Simulation summary

Within GW (G0W0 from PBEsol), Ti2Pt2GeSi (space group P-4m2) (+2.25% shear strain between [001] and [110]) is found to have a theoretical smallest valence-to-conduction band gap at the same k-point of 1.195 eV.